DFT results

Q: What does r2SCAN+rVV10 give for Al0.67Sc0.33N in the flat-layer P6_3/mmc-type hexagonal structure (planarity imposed), with Zn on 8.33% and Ti on 8.33% of cation sites (relaxed lattice parameters and positions (zero stress), one Al24Sc16Ti4Zn4N48 SQS, no configurational averaging)?
A: The effective coordination number of Zn is 4.5, the mean bond length of Zn is 2.101 Å, the effective coordination number of N is 4.5 and the mean bond length of N is 2.024 Å.